At the transition-state theory on HSE06-D3(BJ)//r2SCAN+rVV10 level, the reaction O-H* + Ru(EtCp)2 → O-Ru(EtCp)* + EtCpH (Ru(EtCp)2 = bis(ethylcyclopentadienyl)ruthenium) at a full inhibitor layer of tris(dimethylamino)(methyl)silane (bound by SiMe(NMe2)3 + H* → SiC5H15N2* + C2H7N; 1.4 per nm²) on amorphous SiO$_{2}$ surface bearing 4.1 OH groups per nm² (1.45 nm² cell, gas at 10 Pa) (remark: not checked against measurements; one patch of a glass that a learned potential made; the slab has a lower form; with estimated vibrations) shows a Arrhenius activation energy of the reaction from the adsorbed state (250 °C) of 2.75 eV, a log10 of the rate constant of the reaction from the adsorbed state in s⁻¹ (250 °C) of -15.4, a log10 of the reverse rate constant in s⁻¹ (250 °C) of 4.5, a Arrhenius activation energy of desorption of the gaseous product (250 °C) of 1.25 eV, a log10 of the rate constant of desorption of the gaseous product in s⁻¹ (250 °C) of 5.7 and a log10 of the forward rate per site in s⁻¹, ignoring the reverse reaction (250 °C) of -21.4. According to rev-vdW-DF2, an adlayer of EtCp on Co/Si-terminated CoSi(100) (1.17 nm² cell) has a work function (0.9 per nm²) of 4.31 eV, a mean Bader charge per adsorbate (0.9 per nm²) of -0.61 e, a work function (1.7 per nm²) of 4.09 eV, a mean Bader charge per adsorbate (1.7 per nm²) of -0.65 e, a work function (2.6 per nm²) of 4.07 eV and a mean Bader charge per adsorbate (2.6 per nm²) of -0.64 e. At the a collision-limit estimate on CCSD(T)//PBE0-D3(BJ) level, the gas-phase reaction InMe2(iBu) → InMe2 + iBu (remark: not checked against measurements) shows a log10 of an upper bound on the high-pressure rate constant in s⁻¹ (200 °C) of -8.5, a log10 of an upper bound on the high-pressure rate constant in s⁻¹ (300 °C) of -3.5 and a log10 of an upper bound on the high-pressure rate constant in s⁻¹ (400 °C) of 0.0. At the GGA-PBEsol level, wurtzite GaN with Sc on 41.7% of the cation sites ((0001) film at +2% biaxial strain, one quasi-random Ga28Sc20N48 cell, uniform polarization reversal through the layered hexagonal structure) (remark: the same calculation in r2SCAN+rVV10 missed its lab check; real films switch at far lower fields) shows an intrinsic coercive field from the path's steepest slope (forward) of 13.4 MV/cm and an intrinsic coercive field from the path's steepest slope (backward) of 13.5 MV/cm. According to rev-vdW-DF2, the reaction Mo(PF2)2(PF3)3* → Mo(PF2)2(PF3)2* + PF3* on Mo(110) (remark: this method puts whole depositions too far uphill; a bond is so stretched that an adsorbate may be little more than its pieces) has a reaction energy (each species adsorbed separately) of -0.56 eV. At the optB88-vdW//rev-vdW-DF2 level, SiH2N(CH3)2 adsorbed on Si-terminated ZrSi2(021) (axes c < a < b) (remark: the same calculation in rev-vdW-DF2 missed its lab check) shows a formation energy (against CH4(g), NH3(g), SiH4(g) and H2(g)) of 0.22 eV. At the r2SCAN ΔSCF on r2SCAN+rVV10 geometries level, a C atom (bonded to H and 2 C; one of 3 alike) of intact adsorbed pyridine on F-terminated Si(100)-(2×1) (one F per dimer atom) (coverage 0.85 per nm²) (remark: not checked against measurements; at best metastable, as a reacted form is lower; less sure, as electrons probably drifted into a level that the hole pulls down) shows a core-level C 1s binding-energy shift (relative to C bonded to H and 2 C in gaseous pyridine, 1.39 and 1.39 Å from its heavy neighbours) of 1.00 eV and a final-state (screening) part of the C 1s shift (relative to C bonded to H and 2 C in gaseous pyridine, 1.39 and 1.39 Å from its heavy neighbours) of -1.63 eV. At the DFT-LDA level, gallium and niobium co-doped tetragonal-phase HfO$_{2}$ (P42/nmc), at 12.5% and 12.5% of cation sites, respectively (stress-free, one quasi-random Hf24Ga4Nb4O64 cell) (remark: the same calculation in r2SCAN+rVV10 missed its lab check; the tetragonal cell is distorted, and is tetragonal only on average) shows an energy relative to the polar Pca21 phase of -1.8 meV per formula unit. At the r2SCAN-D4//ωB97X-D3(BJ) level, gaseous HfCl2(NMe2)2 (name: dichlorobis(dimethylamido)hafnium) (remark: not checked against measurements) shows a vertical ionization energy of 8.09 eV, an adiabatic ionization energy of 7.51 eV, an adiabatic electron affinity of 0.18 eV and an anion vertical detachment energy of 1.18 eV. According to DFT-LDA, a vdW stack of 4 WSe$_{2}$ monolayers in AbA/BcB/AbA/BaB registry (sites lettered from the bottom, anions in capitals) (remark: not checked against measurements; the LDA lacks long-range dispersion) has an interlayer binding energy (per interface) of 12.79 meV/Å². At the PBE0-D3(BJ)//ωB97X-D3(BJ) level, the reaction Hf(OH)$_{4}$(g) + e⁻ → Hf(OH)$_{3}$(g) + OH⁻(g) (remark: not checked against measurements) shows a thermochemical threshold energy at 0 K of 3.89 eV. According to PBEsol on rescaled r2SCAN geometries, carbon trapped by the aluminum vacancy in titanium aluminide (TiAl) in P4/mmm (C next to 4 Ti and 1 Al, including the vacancy's formation, C taken from diamond, removed Al referred to the pure element) (remark: not checked against measurements; run without spin, though r2SCAN would give the crystal moments) has a solution energy (without zero-point energy) of 2.02 eV. According to HSE06 hybrid DFT, the point defect $\mathrm{Rh_{Ti}}$ in anatase titanium dioxide (remark: less sure for a partly filled d or f shell; the carriers may be the host's own; a charge may not be stable; the host's gap is unsure) has a transition level above valence band (+3/+2) of 0.68 eV and a transition level below conduction band (+3/+2) of 3.00 eV. At the PBEsol (partly with r2SCAN force constants) + T-matrix and Boltzmann transport level, the point defect $\mathrm{Si_{N}}$ in wurtzite gallium nitride (charge -1, no free-carrier scattering, 1e20 defects/cm³, averaged over directions) (remark: the same calculation in r2SCAN missed its lab check on dopants that give free carriers; the change in the bonds probably reaches beyond the atoms calculated) shows a lattice thermal conductivity at 300 K (with only the defect's mass change) of 219 W/(m K). According to ωB97M-V//r2SCAN+rVV10, the reaction O-SiMe2(NMe2)* + H2O → O-SiMe2(OH)* + HNMe2 (co-reactant's ligand exchange; following O-H* + SiMe2(NMe2)2 → O-SiMe2(NMe2)* + HNMe2; the grafted Si is bonded to one O of the surface) on hydroxylated monoclinic HfO$_{2}$(-111) surface with terminal and bridging OH densities of 2.3 and 2.3 nm⁻², respectively (1.31 nm² cell) (remark: r2SCAN+rVV10 missed its lab check on barriers; a higher saddle may lie on the way; the barrier may be largely the molecule's release from another site) has an activation barrier (from the adsorbed state) of 2.70 eV, a transition-state energy (relative to the separated reactants) of 1.44 eV and a reverse barrier (from the adsorbed products) of 2.50 eV. According to r2SCAN meta-GGA, F occupying the oxygen site in a-InGaZnO$_{4}$ (at an O site originally bonded to Ga at 1.92 Å, Zn at 2.00 Å, Ga at 2.11 Å, In at 2.25 Å, Fermi level at the conduction band minimum, against ½F2 and ½O2) (remark: a learned potential made the glass; not checked against measurements; one site in one model; in a larger cell the conduction band may take its electrons) has a formation energy (charge -1) of 0.72 eV. According to ωB97X-D3(BJ), gaseous SnBrI (name: bromoiodotin) has a Hirshfeld charge on the Sn atom of 0.39 e, a Hirshfeld charge on the Br atom of -0.22 e and a Hirshfeld charge on the I atom of -0.17 e. According to HSE06 hybrid DFT, interstitial H near the interface of SiO2 on Si(001) under 1.5% biaxial compression (5.7 Å into the amorphous SiO2 from interface 1, bonded to 1 O at charge +1, bonded to 1 Si at charge -1, Fermi level at the VBM of Si, against H2 molecules) (remark: one site in one model; not checked against measurements) has a formation energy (charge +1) of 0.89 eV, a formation energy (charge 0) of 2.47 eV and a formation energy (charge -1) of 2.72 eV. At the transition-state theory on r2SCAN+rVV10 (no better than guessing on published processes) level, the initial uptake of (1-ethyl-1,4-cyclohexadiene)(ethylbenzene)ruthenium with no inhibitor on bare TiN(100) versus amorphous SiO2 with 4.1 OH per nm² (precursor at 10 Pa) (remark: this method missed its lab check on sticking probabilities; first steps on ideal surfaces, not a film's selectivity; one patch of a glass that a learned potential made; the limits are for a further step that takes 1 s or no time; the reference surface relaxed to a lower form; the slab has a lower form; this approach missed its lab check on selectivity; uptake on SiO2 is rough; uptake on TiN(100) may be too low) shows a lower limit of log10 of the uptake rate on TiN(100) over that on SiO2 (150 °C) of -7.2, a lower limit of log10 of the uptake rate on TiN(100) over that on SiO2 (250 °C) of -6.6, a lower limit of log10 of the uptake rate on TiN(100) over that on SiO2 (350 °C) of -5.7, a upper limit of log10 of the uptake rate on TiN(100) over that on SiO2 (150 °C) of -2.9, a upper limit of log10 of the uptake rate on TiN(100) over that on SiO2 (250 °C) of 0.6 and a upper limit of log10 of the uptake rate on TiN(100) over that on SiO2 (350 °C) of 1.9. At the HSE06 on r2SCAN geometries level, a Ga atom (bonded to 4 O; 3.26 Å from the defect) at interstitial H (charge -1; as H on metal; nearest metals In at 1.8 Å, Ga at 2.4 Å, Zn at 2.6 Å, Zn at 2.7 Å and Ga at 3.3 Å) in amorphous 1:1:4 indium-gallium-zinc oxide (remark: such values missed their lab check; a learned potential made the glass; usually not the lowest form at this charge) shows a quadrupole coupling C_Q of ⁷¹Ga of 14.2 MHz. According to r2SCAN meta-GGA, a Zn atom (bonded to 4 O; 2.58 Å from the defect) at interstitial H (charge -1; as a hydroxyl; nearest metals Zn at 2.4 Å, Zn at 2.4 Å, Zn at 2.6 Å, Zn at 2.8 Å and Zn at 2.9 Å) in non-crystalline In-Zn oxide of metal composition In:Zn = 1:5 (remark: not checked against measurements; a learned potential made the glass; it may ionize in a larger cell; metals trap two of the electrons, and in HSE06 such forms are almost never as stable as charge +1; includes a lasting rearrangement of the glass; without the cell's charged background, about 0.2 eV higher per unit of positive charge; with the core hole its sign may differ) has an initial-state Zn 1s binding-energy shift (relative to its element's mean in the defect-free film) of 0.20 eV and an initial-state Zn 1s binding-energy shift (relative to the same atom without the defect) of 0.09 eV. At the rev-vdW-DF2 level, the reaction N2* → 2 N* on Si-terminated NiSi2(111) (remark: the surface itself rearranges; a much lower path may exist) shows a N-N distance in the transition state (breaking bond) of 1.95 Å, a magnitude of the transition state's imaginary frequency (rigid slab) of 466 cm-1, a net Bader charge on the adsorbate in the transition state of -2.94 e and a zero-point correction to the forward barrier of -0.02 eV. According to TASK on r2SCAN+rVV10 geometries, a tetragonal P4mm PbTiO$_{3}$(001) ferroelectric capacitor with Pt(001) electrodes under short-circuit boundary conditions (17 cation planes thick, ending in PbO, at -3% biaxial strain, fcc Pt strained to fit the film, abrupt single-domain model) (remark: the same calculation in r2SCAN+rVV10 missed its lab check; includes any change in the interface's bonding) has a change in the electron barrier on polarization switching (pointing away from the electrode minus toward it) of 1.00 eV. At the r2SCAN meta-GGA level, (111) cleavage through a layer of substitutional Cu on Al sites in aluminum (Al) in Fm-3m (3.63 Cu per nm² or 1 per 4 primitive cells of the plane, neutral cell, cut between atomic planes 2.30 Å apart) (remark: this method missed its lab check) shows a change in the relaxed work of separation per Cu atom (its segregation energy from the crystal to the new surface, negative if it embrittles) of 0.06 eV and a relative change in the relaxed work of separation (from the pure crystal's) of 1.9 %. At the r2SCAN-D4//ωB97X-D3(BJ) level, the loss of Br⁻ from CFBr on gas-phase electron attachment to leave neutral CF (remark: not checked against measurements) shows a thermochemical threshold energy at 0 K of -0.48 eV. At the B2GP-PLYP-D3(BJ)//ωB97X-D3(BJ) level, the gas-phase dissociative electron attachment e⁻ + ZrMeF → ZrF + CH3⁻ (remark: not checked against measurements; a ground state's spin is unsure; spin-contaminated) shows a thermochemical threshold energy at 0 K of 2.97 eV. At the r2SCAN+rVV10//rev-vdW-DF2 level, Ta((CH3)3CNH2)(NH2) adsorbed on N-terminated ε-TaN(10-11) (remark: the same calculation in rev-vdW-DF2 missed its lab check) shows a formation energy (against Ta(s), CH4(g), NH3(g) and H2(g)) of 0.46 eV. According to PBE0-D3(BJ), the gas-phase reaction Hf(NMe2)4(NMe3) → Hf(NMe2)4 + NMe3 has a Hf-N distance to the leaving ligand in the reactant of 2.636 Å, a total Wiberg-Mayer bond order to the leaving ligand of 0.19, a relaxed force constant of the bond that breaks of 33 N/m, a Bader charge on the leaving ligand in the reactant of 0.03 e and an electronic dissociation energy to unrelaxed fragments of 87 kJ/mol. According to RPBE//r2SCAN+rVV10, the ligand transfer O* + SF4 → O-SF3* + F*, which hands F to a top Co atom (originally bonded to 5 O) on pristine CoO(100) surface (1.42 nm² cell) (remark: not checked against measurements; a surface atom is also pulled from its site) has an adsorption energy before reaction (negative if bound) of -0.90 eV. According to HISS, near-interfacial V_O defect containing 2 added F atoms, a-SiO$_{2}$ on a-InGaZnO$_{4}$ (2.2 Å into the amorphous InGaZnO4 from interface 2) (remark: one site in one model; not checked against measurements) has a binding energy (positive if bound) relative to 2 free F atoms (charge 0 before and after) of 9.40 eV and a binding energy (positive if bound) relative to 2 free F atoms (Fermi level at the CBM of amorphous InGaZnO4) of 9.40 eV. At the r2SCAN-D4//PBE0-D3(BJ) level, the gas-phase reaction Mo(OiPr)6 → Mo(OiPr)5 + OiPr (remark: not checked against measurements) shows a bond dissociation enthalpy at 298 K of 242.1 kJ/mol. At the r2SCAN-D4/SMD//B3LYP-D4 with no outer waters level, inner-sphere complex formation in water ([Cr(H$_{2}$O)$_{6}$]³⁺ + Cl⁻ ⇌ [CrCl(H$_{2}$O)$_{5}$]²⁺ + H$_{2}$O) (remark: the same calculation in ωB97M-V/SMD missed its lab check; the method's mean absolute error on like measurements is 8.8 log units) shows a log10 of the binding constant at 25 °C of 12.6.